DFT results

formula	symmetry	case	method	remark	result	lab value
ZnO (zinc(II) oxide)	-	-	r²SCANh	-	calculated smallest direct gap 2.111 eV	band gap 3.37 eV (wurtzite)
Ba$_{4}$H$_{4}$At$_{3}$Br	#107	-	DFT-PBEsol	-	elastic Debye temperature 165.7 K	-
Ca2Rh3Pt2B4	Fmmm	-	DFT-PBEsol	-	density of states within about 0.4 eV of the Fermi level 0.306 states/eV per atom; shear modulus (Hill average) 66.53 GPa; Young's modulus (Hill average) 176.4 GPa; Poisson's ratio (Hill average) 0.326; longitudinal speed of sound in a polycrystal 5.347 km/s; transverse speed of sound in a polycrystal 2.716 km/s	-
CaZn$_{4}$S$_{4}$Se	#160	-	DFT-PBEsol	-	volume 21.7 Å³/atom	-
ZnSnF$_{6}$ (zinc hexafluorostannate)	#148	+1.5% biaxial strain in the (0001) plane	DFT-PBEsol	-	calculated smallest direct gap 3.737 eV	-
ordered Ba$_{0.25}$Sr$_{0.75}$O	#221	-	AM05	doubtful: it includes the strain energy of another functional's geometry	energy of mixing from BaO and SrO in the Fm-3m structure 34.41 meV/atom	-
W5Mo	P-3m1	-	SCAN+rVV10	-	volume 15.6 Å³/atom	-
YRu$_{2}$P$_{2}$	#139	-	DFT-HSE06	-	density of states within about 0.2 eV of the Fermi level 0.264 states/eV per atom	-
BaLa2InN	P4/mmm	-	DFT-PBEsol	-	density of states within about 0.2 eV of the Fermi level 0.766 states/eV per atom; shear modulus (Hill average) 32.58 GPa; Young's modulus (Hill average) 82.05 GPa; elastic constant C11 113.4 GPa; elastic constant C12 45.39 GPa; elastic constant C13 23.46 GPa	-
Ag$_{4}$CuNCl$_{2}$	#71	-	DFT-HSE06	-	calculated band gap 1.08 eV	-
SnPb4Se2Te3	R3m	-	PET-MAD-S 1.6 (machine-learned potential)	-	volume 32.4 Å³/atom	-
TiAuAl$_{2}$	#123	-	DFT-PBEsol	-	density of states within about 0.2 eV of the Fermi level 0.467 states/eV per atom; mean Fermi velocity 4.951 10⁵ m/s; shear modulus (Hill average) 72.59 GPa; Young's modulus (Hill average) 184.9 GPa; elastic constant C11 222.3 GPa; elastic constant C12 100.0 GPa	-